Calculated properties

* CsIO₂S in #8: GGA-PBEsol mean atomic volume 26 Å³/atom